{"compound": "orthorhombic Ti3Nb3Rh4Cu4Al2", "space_group": "#42", "method": "PET-OMAD-S (machine-learned potential)", "volume [Å³ per atom]": 14.5}
{"compound": "orthorhombic Zr2Pt3Si4(110)", "space_group": "#64", "system": "film thickness 7.6 Å", "method": "r2SCAN+SOC", "density of states within about 0.2 eV of the Fermi level [states/eV per atom]": 0.375}
{"compound": "CaAgZnSi2", "space_group": "I-4m2", "system": "Cd substituting for Ag, 1 in 5", "method": "optB86b-vdW", "remark": "doubtful: it includes the strain energy of another functional's geometry", "substitution energy [eV]": 0.49}
{"compound": "CaCo2P2", "space_group": "I4/mmm", "method": "PBEsol", "volume [Å³ per atom]": 13.6}
{"compound": "CrPdP", "system": "(10-10)-oriented slab, thickness ~11 Å, W replacing the outermost Cr atoms", "method": "HSE06", "magnetic moment [μB per atom]": 0.58}
{"compound": "Sc4TiO4Se4", "space_group": "C2/m", "method": "vdW-DF-C09", "remark": "doubtful: it includes the strain energy of another functional's geometry", "formation energy [eV per atom]": -2.73}
{"compound": "Pt4Cu5Ge", "space_group": "P-1", "method": "r2SCAN+rVV10+SOC", "density of states within about 0.2 eV of the Fermi level [states/eV per atom]": 0.313}
{"compound": "rhombohedral BaNi3(11-20)", "space_group": "#166", "system": "film thickness 8.1 Å", "method": "HISS", "computed band gap [eV]": 0.00}